Calculated properties

formula & space group & case & theory & remark & result \\
\hline
Sc$_3$BC$_3$ & No. 12 & (100) face & r²SCAN & - & surface energy 1.25 J/m2 \\
PdTe$_5$ & No. 10 & - & r²SCAN+rVV10 & - & calculated band gap 0.00 eV \\
4Hc-TaSe2 & P63mc & - & vdW-DF-cx & - & net moment 0.00 μB/atom \\
CrP$_3$O$_9$ & No. 188 & (10-12) face & r²SCAN+U & may be polar & surface energy 0.93 J/m2 \\
Ag$_8$Sn$_3$ & No. 12 & (113) face & r²SCAN & - & adsorption energy of H2O by r2SCAN -0.23 eV; adsorption energy of NH3 by r2SCAN -0.43 eV; adsorption energy of H2O less that of NH3 by r2SCAN 0.207 eV \\
CaGa$_4$O$_7$ & No. 15 & - & derived from a search for surface states (r²SCAN) & may differ on a face or cut of like energy & share of the crystal's semilocal gap that the face keeps 86 % \\
Ti$_2$Sn$_3$ & No. 64 & - & r²SCAN & - & shear modulus 52 GPa; Young's modulus 132 GPa \\
Sb$_2$S & No. 164 & - & r²SCAN+rVV10 & - & bulk modulus 36 GPa \\
Ba$_4$BiS$_2$ & No. 63 & (010) face & r²SCAN+rVV10 & - & work function 2.26 eV \\
NaInCl4 & C2/m & - & G0W0 with spin-orbit coupling & - & calculated band gap 6.03 eV \\
Ti24Al8C16O & P-6m2 & no spin & r²SCAN & - & density 4.28 g/cm³; cohesive energy 6.37 eV/atom; states at Fermi level 0.315 per eV per atom \\
MgHgTe2 & R3m & - & r²SCAN+rVV10 & - & net moment 0.00 μB/atom \\
OsSi$_4$P$_4$ & No. 1 & - & r²SCAN+rVV10 & - & net moment 0.00 μB/atom \\
FeAl3 & P42/mnm & (110) surface, no spin & r²SCAN+rVV10 & - & surface energy 2.16 J/m2 \\
ZnBeTe$_2$ & No. 115 & rhodium-for-zinc substitution (Rh$_{\mathrm{Zn}}$) & the study of a defect in HSE06 (with r²SCAN+rVV10's lattice and size correction) & - & defect's donor level by HSE06, below the conduction-band bottom 2.29 eV; defect's acceptor level by HSE06, above the valence-band top 1.16 eV; defect's deepest level by HSE06, from the nearer band edge 1.16 eV \\
Y$_3$MgIn$_2$ & No. 65 & - & r²SCAN+rVV10 & - & net moment 0.00 μB/atom \\
Ba$_3$Ir$_2$Ga & No. 123 & - & r²SCAN & - & density 6.98 g/cm³; energy above competing phases 291 meV/atom; cohesive energy 3.99 eV/atom; states at Fermi level 0.49 per eV per atom \\
CoPSe & Pbca & - & r²SCAN+rVV10 & - & elongation of the equilibrium shape 1.09; flatness of the equilibrium shape 1.398; share of the equilibrium shape on its main form of face 42 %; mean surface energy of the equilibrium shape 1.27 J/m²; formation energy of a 5 nm particle -0.343 eV per atom; sphericity of the equilibrium shape 0.84 \\
CaPtIn$_2$ & No. 63 & - & r²SCAN & - & net moment 0.00 μB/atom \\
GdRh$_2$ & No. 227 & (311) face & r²SCAN & - & surface energy 1.86 J/m2 \\
silver mercury tin telluride Ag₂HgSnTe₄ & #82 & (101) surface plane & the study of adsorption in HSE06 (starting from r²SCAN+rVV10's structures) & on one of two sides that nearly tie & adsorption energy of S by HSE06 0.89 eV \\
AlGeTe & No. 166 & - & HSE & - & calculated band gap 1.45 eV \\
SiF4 & I-43m & (110) surface & r²SCAN+rVV10 & - & surface energy 0.11 J/m2 \\
LaNi$_4$O(AsO$_3$)(AsO$_4$)$_2$ & No. 1 & (101) face & r²SCAN & - & surface energy 0.66 J/m2 \\
Mg2Cd2Te3S & C2 & - & r²SCAN+rVV10 & - & energy of formation -0.86 eV/atom \\
Dy$_2$Ru$_2$Be & No. 71 & - & r²SCAN & - & energy of formation -0.41 eV/atom \\
TlTbSe$_2$ & No. 166 & (10-14) face, against: GaAs & HSE06, as a correction to r²SCAN+rVV10 & 4f levels left out & ionisation energy by HSE06 4.28 eV; electron affinity by HSE06 2.54 eV \\
Ag$_{18}$MnN$_6$Se$_5$O$_{18}$ & No. 1 & - & r²SCAN & - & density 6.50 g/cm³; energy above competing phases 347 meV/atom; cohesive energy 3.21 eV/atom \\
Cu$_2$HfSe$_3$ & No. 12 & (40-1) face & r²SCAN+rVV10 & - & surface energy 0.46 J/m2 \\
ordered LaI$_{1.5}$Cl$_{1.5}$ & No. 8 & - & r²SCAN+rVV10 & - & shear modulus 11 GPa; Young's modulus 29 GPa \\
Ta$_5$Mo & No. 123 & (110) face & LDA & - & work function 4.93 eV \\
chalcopyrite MgSnAs$_2$ & - & (102) face & r²SCAN & - & surface energy 0.68 J/m2 \\